Relaxed structures from a DFT study of BOC(CH3)(CHC(CH3)(O)) adsorbed on Pt(111)

They can include metastable forms and reference structures, such as a clean host or a free molecule. Learned potentials proposed many of the starting structures, and made any amorphous part.

A slab (BC5H7O2Pt76), relaxed in rev-vdW-DF2 with the first 38 atoms held:
91
Lattice="12.1874 0 0 -6.0937 10.5546 0 0 0 25" pbc="T T F"
Pt 0 0 6
Pt 4.811 0.555 6
Pt 9.622 1.111 6
Pt 2.245 1.667 6
Pt 7.056 2.222 6
Pt -0.321 2.777 6
Pt 4.49 3.333 6
Pt 9.301 3.889 6
Pt 1.924 4.444 6
Pt 6.735 5 6
Pt -0.641 5.555 6
Pt 4.169 6.111 6
Pt -3.207 6.666 6
Pt 1.604 7.222 6
Pt 6.414 7.777 6
Pt -0.962 8.333 6
Pt 3.849 8.888 6
Pt -3.528 9.444 6
Pt 1.283 9.999 6
Pt 3.207 0.37 8.283
Pt 8.018 0.926 8.283
Pt 0.641 1.481 8.283
Pt 5.452 2.037 8.283
Pt 10.263 2.592 8.283
Pt 2.886 3.148 8.283
Pt 7.697 3.703 8.283
Pt 0.321 4.259 8.283
Pt 5.132 4.814 8.283
Pt -2.245 5.37 8.283
Pt 2.566 5.925 8.283
Pt 7.377 6.481 8.283
Pt 0 7.036 8.283
Pt 4.811 7.592 8.283
Pt -2.566 8.147 8.283
Pt 2.245 8.703 8.283
Pt -5.132 9.258 8.283
Pt -0.321 9.814 8.283
Pt 4.49 10.369 8.283
Pt 1.607 0.174 10.528
Pt 3.867 1.836 10.537
Pt 1.276 2.942 10.53
Pt 6.104 3.51 10.528
Pt 3.529 4.61 10.521
Pt 8.351 5.177 10.546
Pt 0.961 5.726 10.52
Pt 5.787 6.289 10.531
Pt -1.583 6.854 10.541
Pt 3.219 7.404 10.534
Pt -4.152 7.96 10.53
Pt -1.904 9.629 10.54
Pt 6.452 0.725 10.586
Pt 11.199 1.285 10.594
Pt 8.671 2.4 10.582
Pt -1.294 4.064 10.559
Pt 0.67 8.551 10.58
Pt 5.439 9.068 10.575
Pt 2.899 10.183 10.592
Pt 0.079 0.001 12.838
Pt 4.822 0.553 12.847
Pt 2.272 1.664 12.832
Pt -0.27 2.781 12.835
Pt 4.484 3.334 12.833
Pt 1.941 4.433 12.826
Pt 6.738 5.033 12.829
Pt -0.617 5.556 12.84
Pt 4.19 6.063 12.798
Pt -3.183 6.688 12.836
Pt 1.598 7.174 12.779
Pt 6.481 7.769 12.829
Pt -0.941 8.336 12.839
Pt -3.483 9.448 12.836
Pt 6.991 2.257 12.859
Pt 9.344 3.964 12.931
Pt 3.941 8.819 12.891
Pt 9.68 1.06 13.009
Pt 1.331 9.986 13.021
B 8.541 2.592 14.187
O 3.468 8.404 15.004
C 2.008 10.298 15.038
C 9.21 0.783 15.063
O 8.631 2.07 15.441
C 2.394 8.931 15.409
H 7.212 0.106 15.57
H 4.876 10.206 15.665
H 11.105 1.426 15.829
C 10.43 0.567 15.93
H 0.469 8.314 16.12
H 1.778 7.092 16.325
C 1.531 8.159 16.36
H 10.102 0.506 16.984
H 1.697 8.539 17.383

A slab (BC5H7O2Pt76), relaxed in rev-vdW-DF2 with the first 38 atoms held:
91
Lattice="12.1874 0 0 -6.0937 10.5546 0 0 0 25" pbc="T T F"
Pt 0 0 6
Pt 4.811 0.555 6
Pt 9.622 1.111 6
Pt 2.245 1.667 6
Pt 7.056 2.222 6
Pt -0.321 2.777 6
Pt 4.49 3.333 6
Pt 9.301 3.889 6
Pt 1.924 4.444 6
Pt 6.735 5 6
Pt -0.641 5.555 6
Pt 4.169 6.111 6
Pt -3.207 6.666 6
Pt 1.604 7.222 6
Pt 6.414 7.777 6
Pt -0.962 8.333 6
Pt 3.849 8.888 6
Pt -3.528 9.444 6
Pt 1.283 9.999 6
Pt 3.207 0.37 8.283
Pt 8.018 0.926 8.283
Pt 0.641 1.481 8.283
Pt 5.452 2.037 8.283
Pt 10.263 2.592 8.283
Pt 2.886 3.148 8.283
Pt 7.697 3.703 8.283
Pt 0.321 4.259 8.283
Pt 5.132 4.814 8.283
Pt -2.245 5.37 8.283
Pt 2.566 5.925 8.283
Pt 7.377 6.481 8.283
Pt 0 7.036 8.283
Pt 4.811 7.592 8.283
Pt -2.566 8.147 8.283
Pt 2.245 8.703 8.283
Pt -5.132 9.258 8.283
Pt -0.321 9.814 8.283
Pt 4.49 10.369 8.283
Pt 1.615 0.151 10.55
Pt 6.41 0.732 10.533
Pt 11.234 1.275 10.522
Pt 3.847 1.843 10.536
Pt 8.666 2.416 10.542
Pt 1.293 2.95 10.523
Pt 6.092 3.52 10.535
Pt 3.512 4.629 10.533
Pt 5.773 6.289 10.536
Pt 3.187 7.39 10.534
Pt 0.627 8.502 10.532
Pt 5.459 9.052 10.532
Pt 2.878 10.167 10.518
Pt -1.284 4.081 10.573
Pt 8.358 5.182 10.612
Pt 0.912 5.726 10.6
Pt -1.609 6.843 10.596
Pt -4.147 7.931 10.604
Pt -1.935 9.613 10.557
Pt 4.814 0.601 12.83
Pt 9.626 1.058 12.794
Pt 2.241 1.667 12.838
Pt 7.027 2.203 12.82
Pt -0.292 2.727 12.777
Pt 4.466 3.336 12.833
Pt 1.918 4.436 12.84
Pt 6.68 4.985 12.836
Pt 4.146 6.1 12.833
Pt 1.604 7.217 12.84
Pt 6.378 7.758 12.838
Pt 3.845 8.873 12.823
Pt 1.298 9.995 12.825
Pt 6.091 10.525 12.833
Pt 9.26 3.805 12.888
Pt -0.902 8.391 12.874
Pt -0.662 5.543 13.025
Pt -3.236 6.6 13.033
Pt -3.562 9.502 12.956
B -2.478 8.341 14.216
O 9.802 3.498 15.009
C -1.392 5.672 15.047
C -2.711 6.43 15.082
C -1.458 4.252 15.416
O -2.442 7.812 15.47
H -0.608 6.226 15.579
H 8.02 4.923 15.673
C 8.34 5.933 15.947
H 7.488 6.619 15.856
H 0.562 4.074 16.107
H -0.447 2.597 16.332
C -0.439 3.693 16.36
H 8.675 5.938 17.001
H -0.673 4.034 17.384

A slab (BC5H7O2Pt76), relaxed in rev-vdW-DF2 with the first 38 atoms held:
91
Lattice="12.1874 0 0 -6.0937 10.5546 0 0 0 25" pbc="T T F"
Pt 0 0 6
Pt 4.811 0.555 6
Pt 9.622 1.111 6
Pt 2.245 1.667 6
Pt 7.056 2.222 6
Pt -0.321 2.777 6
Pt 4.49 3.333 6
Pt 9.301 3.889 6
Pt 1.924 4.444 6
Pt 6.735 5 6
Pt -0.641 5.555 6
Pt 4.169 6.111 6
Pt -3.207 6.666 6
Pt 1.604 7.222 6
Pt 6.414 7.777 6
Pt -0.962 8.333 6
Pt 3.849 8.888 6
Pt -3.528 9.444 6
Pt 1.283 9.999 6
Pt 3.207 0.37 8.283
Pt 8.018 0.926 8.283
Pt 0.641 1.481 8.283
Pt 5.452 2.037 8.283
Pt 10.263 2.592 8.283
Pt 2.886 3.148 8.283
Pt 7.697 3.703 8.283
Pt 0.321 4.259 8.283
Pt 5.132 4.814 8.283
Pt -2.245 5.37 8.283
Pt 2.566 5.925 8.283
Pt 7.377 6.481 8.283
Pt 0 7.036 8.283
Pt 4.811 7.592 8.283
Pt -2.566 8.147 8.283
Pt 2.245 8.703 8.283
Pt -5.132 9.258 8.283
Pt -0.321 9.814 8.283
Pt 4.49 10.369 8.283
Pt 6.408 0.734 10.537
Pt 11.238 1.28 10.534
Pt 3.844 1.844 10.538
Pt 8.663 2.398 10.52
Pt 1.283 2.947 10.538
Pt 6.095 3.52 10.534
Pt 3.51 4.627 10.534
Pt 5.776 6.292 10.539
Pt 3.195 7.393 10.531
Pt 0.628 8.508 10.532
Pt 5.465 9.055 10.537
Pt 2.886 10.171 10.529
Pt 1.618 0.148 10.557
Pt -1.275 4.08 10.563
Pt 8.351 5.204 10.569
Pt 0.916 5.73 10.594
Pt -1.605 6.844 10.592
Pt -4.139 7.939 10.617
Pt -1.935 9.617 10.56
Pt 4.824 0.602 12.834
Pt 9.628 1.081 12.821
Pt 2.238 1.669 12.838
Pt 7.051 2.213 12.825
Pt -0.319 2.751 12.827
Pt 4.476 3.337 12.827
Pt 9.282 3.81 12.79
Pt 1.922 4.439 12.837
Pt 6.713 4.979 12.828
Pt 4.161 6.099 12.829
Pt 1.612 7.222 12.824
Pt 6.39 7.757 12.842
Pt 3.851 8.881 12.825
Pt 1.301 9.999 12.825
Pt 6.097 10.535 12.837
Pt -0.912 8.383 12.873
Pt -0.641 5.537 13.032
Pt -3.552 9.492 12.978
Pt -3.214 6.561 13.051
B -2.498 8.282 14.228
C -1.37 5.539 15.033
C -2.632 6.355 15.122
H -1.639 4.483 15.19
H 0.297 7.841 15.347
O -2.43 7.748 15.48
H 8.229 4.746 15.689
C -0.165 5.802 15.942
H 7.534 6.386 15.881
C 8.447 5.785 15.973
C 0.333 7.192 16.235
O 0.353 4.821 16.453
H 1.356 7.126 16.626
H 8.776 5.805 17.028
H -0.316 7.655 16.995

A slab (BC5H7O2Pt76), relaxed in rev-vdW-DF2 with the first 38 atoms held:
91
Lattice="12.1874 0 0 -6.0937 10.5546 0 0 0 25" pbc="T T F"
Pt 0 0 6
Pt 4.811 0.555 6
Pt 9.622 1.111 6
Pt 2.245 1.667 6
Pt 7.056 2.222 6
Pt -0.321 2.777 6
Pt 4.49 3.333 6
Pt 9.301 3.889 6
Pt 1.924 4.444 6
Pt 6.735 5 6
Pt -0.641 5.555 6
Pt 4.169 6.111 6
Pt -3.207 6.666 6
Pt 1.604 7.222 6
Pt 6.414 7.777 6
Pt -0.962 8.333 6
Pt 3.849 8.888 6
Pt -3.528 9.444 6
Pt 1.283 9.999 6
Pt 3.207 0.37 8.283
Pt 8.018 0.926 8.283
Pt 0.641 1.481 8.283
Pt 5.452 2.037 8.283
Pt 10.263 2.592 8.283
Pt 2.886 3.148 8.283
Pt 7.697 3.703 8.283
Pt 0.321 4.259 8.283
Pt 5.132 4.814 8.283
Pt -2.245 5.37 8.283
Pt 2.566 5.925 8.283
Pt 7.377 6.481 8.283
Pt 0 7.036 8.283
Pt 4.811 7.592 8.283
Pt -2.566 8.147 8.283
Pt 2.245 8.703 8.283
Pt -5.132 9.258 8.283
Pt -0.321 9.814 8.283
Pt 4.49 10.369 8.283
Pt 1.595 0.193 10.535
Pt 6.413 0.744 10.54
Pt 3.837 1.855 10.541
Pt 8.661 2.415 10.545
Pt 6.093 3.518 10.537
Pt 3.525 4.632 10.538
Pt 0.956 5.743 10.545
Pt 5.775 6.298 10.54
Pt 3.208 7.41 10.54
Pt 0.645 8.516 10.535
Pt 5.458 9.083 10.537
Pt -1.926 9.631 10.536
Pt 2.89 10.191 10.536
Pt 11.226 1.315 10.557
Pt 1.267 2.973 10.559
Pt -1.284 4.077 10.567
Pt 8.349 5.186 10.573
Pt -1.611 6.843 10.572
Pt -4.156 7.944 10.574
Pt -0.006 0.021 12.846
Pt 4.811 0.583 12.833
Pt 9.606 1.095 12.831
Pt 2.244 1.695 12.846
Pt 7.048 2.236 12.839
Pt 4.491 3.348 12.836
Pt 1.959 4.467 12.837
Pt 6.716 5.01 12.826
Pt 4.168 6.135 12.838
Pt 1.61 7.24 12.844
Pt 6.382 7.804 12.839
Pt -0.948 8.376 12.815
Pt 3.848 8.901 12.834
Pt -3.539 9.505 12.823
Pt 1.282 10.015 12.833
Pt -0.304 2.772 12.943
Pt 9.273 3.872 12.902
Pt -0.607 5.601 12.901
Pt -3.246 6.742 12.923
B -1.311 4.147 14.223
O -2.971 6.305 15.075
H -1.526 8.889 15.509
O -1.306 4.084 15.594
H -3.297 8.786 15.664
C -2.253 6.925 15.902
C -2.35 8.41 16.073
C -0.862 4.927 16.55
C -1.293 6.212 16.713
H 1.038 4.021 16.818
H -2.237 8.698 17.128
C 0.157 4.287 17.426
H -0.824 6.773 17.522
H -0.243 3.345 17.832
H 0.464 4.944 18.247
